Calculated properties

According to DFT (r2SCAN), CeRh₂ (Fd3̄m) has a magnetisation of 0.16 T and a spin polarisation at Fermi level of 65 %.
At the DFT (r2SCAN) level, Rb₃NaIrO₄ (C2/c) shows a calculated band gap of 1.19 eV.